Simulation summary

Q: What does transition-state theory on r²SCAN+rVV10 give for one Cl atom on free-standing monolayer h-BN with a six-atom hole (one ring) whose 6 rim atoms each carry one H (remark: not checked against measurements; rough, by a factor of ten or more; no tunnelling)?
A: The common logarithm of the rate per second of passage over the barrier through the sheet, from where it lands, at 25 °C is 0.6, the log10 of the attempt frequency in s⁻¹ for penetrating the sheet from the landing site, 25 °C is 12.9, the common logarithm of the rate per second of passage over the barrier through the sheet, from where it lands, at 400 °C is 7.4 and the log10 of the attempt frequency in s⁻¹ for penetrating the sheet from the landing site, 400 °C is 12.9.

Q: What does transition-state theory on r²SCAN+rVV10 give for one Br atom on free-standing graphene with a single C vacancy whose 3 rim atoms are replaced by N (remark: not checked against measurements; bonds of the sheet break open; the atom probably desorbs more easily than it passes; rough, by a factor of ten or more; no tunnelling)?
A: The common logarithm of the rate per second of passage over the barrier through the sheet, from where it lands, at 25 °C is -97.3, the log10 of the attempt frequency in s⁻¹ for penetrating the sheet from the landing site, 25 °C is 11.3, the common logarithm of the rate per second of passage over the barrier through the sheet, from where it lands, at 400 °C is -36.7 and the log10 of the attempt frequency in s⁻¹ for penetrating the sheet from the landing site, 400 °C is 11.4.